First-principles data

4H-SiC (P63mc), Ti on Si's site next to a vacancy of Si, 4H polytype, charge -2, spin 1, on the hexagonal site of Si and the quasi-cubic site of Si, about Cs symmetry, nucleus: Si with 4 C at 1.84 to 1.90 Å, 3.7 Å from the atom with the most spin, mean of 2 alike | PBEsol on HSE06 geometries (remark: the isotropic part lacks core polarization) | isotropic ²⁹Si hyperfine coupling a: 8.38 MHz | axial ²⁹Si hyperfine coupling b (A∥ = a + 2b): -0.42 MHz
diamond cubic silicon (Fd-3m), substitutional In complexed with a Fe interstitial defect, charge 0, spin 3/2, about C2v symmetry, nucleus: Si with 4 Si at 2.34 to 2.41 Å and 1 Fe at 2.78 Å, 2.78 Å from the atom with the most spin, mean of 4 alike | PBEsol on HSE06 geometries (remark: the isotropic part lacks core polarization) | isotropic ²⁹Si hyperfine coupling a: -5.07 MHz | axial ²⁹Si hyperfine coupling b (A∥ = a + 2b): 0.65 MHz
alpha-quartz silica, Fe replacing Si, charge +1, spin 3/2, about C2 symmetry, nucleus: Si with 4 O at 1.60 to 1.69 Å, 3.13 Å from the atom with the most spin, mean of 2 alike | r²SCAN on HSE06 geometries (remark: the isotropic part lacks core polarization) | isotropic ²⁹Si hyperfine coupling a: -6.24 MHz | axial ²⁹Si hyperfine coupling b (A∥ = a + 2b): -0.93 MHz
β-silicon nitride (P6₃/m), S replacing N, charge -2, spin 1/2, on the N site with 3 Si at a mean 1.74 Å, about C1 symmetry, nucleus: Si with 4 N at 1.69 to 1.75 Å, 5.46 Å from the atom with the most spin | PBEsol on HSE06 geometries (remark: this charge is never the stable one; the isotropic part lacks core polarization) | isotropic ²⁹Si hyperfine coupling a: -21.0 MHz | axial ²⁹Si hyperfine coupling b (A∥ = a + 2b): -1.08 MHz